Calculated properties

DFT (r2SCAN) run on amorphous InGaZnO4, O atom (bonded to 1 Ga and 2 Zn; 3.56 Å from the defect) at interstitial H (charge -1; as a hydroxyl; nearest metals Zn at 2.6 Å, Zn at 2.7 Å, In at 2.7 Å, In at 2.9 Å and Zn at 3.4 Å) (remark: not checked against measurements; a learned potential made the glass; it may ionize in a larger cell; metals trap two of the electrons, and in HSE06 such forms are almost never as stable as charge +1; without the cell's charged background, about 0.2 eV higher per unit of positive charge; with the core hole its sign may differ) finished: initial-state O 1s binding-energy shift (relative to its element's mean in the defect-free film) = -0.58 eV, initial-state O 1s binding-energy shift (relative to the same atom without the defect) = -0.03 eV